Computed values

Q: What does r2SCAN meta-GGA give for hexagonal Al₄C₄Si (+0.75% biaxial strain in the (0001) plane) (remark: without LO-TO splitting)?
A: The highest optical phonon frequency at Γ is 916 cm^-1.

Task: estimate the BLYP result for the zirconium palladium nitride Zr₂PdN (R3m) (on the lattice of Ti2PdN).
Answer: electronic density of states near the Fermi level (within about 0.2 eV) 0.512 states/eV per atom and average band velocity magnitude at EF 3.619 10⁵ m/s

Q: What does r2SCAN meta-GGA give for the zirconium niobium phosphide ZrNbP₂ (R3m)?
A: The atomic volume is 17.4 Å³/atom.

Q: What does HSE06 hybrid DFT give for TaRu2Pt (I-4m2)?
A: The E_form is -0.51 eV/atom.

Q: What does HSE06 hybrid DFT give for NaLiSO4 (I-4) (on the lattice of NaLiSeO4)?
A: The calculated minimum direct energy gap is 7.057 eV.

Task: estimate the r2SCAN0 result for the magnesium zinc telluride MgZn₅Te₆ (P3m1).
Answer: calculated minimum direct energy gap 3.248 eV

Q: What does r2SCAN meta-GGA give for ScAl2Si (I4/mmm)?
A: The ab-plane ρ × λ is 13.94 10⁻¹⁶ Ω m² and the out-of-plane (c-axis) ρλ product is 13.64 10⁻¹⁶ Ω m².

Task: estimate the DFT (PBEsol) result for the rubidium zinc chloride Rb₂ZnCl₄ (I4/mmm).
Answer: wavenumber of the lowest-lying optical phonon at the Brillouin zone centre (negative if imaginary) 54.50 cm^-1